First-principles data

| Compound | Space group | Case | Method | Result |
|---|---|---|---|---|
| FeMnS2 | P-4m2 | two-dimensional structure, 1 monolayer | LDA | D(E) averaged from about 0.2 eV below to about 0.2 eV above E_F 1.285 states/eV per atom; spin polarization ratio near the Fermi energy -56.42 %; largest on-site spin moment 0.955 Bohr magnetons |
| NiAs-type AlAs | P63/mmc | - | v2-sregTM | D(E) averaged from about 0.4 eV below to about 0.4 eV above E_F 0.205 states/eV per atom |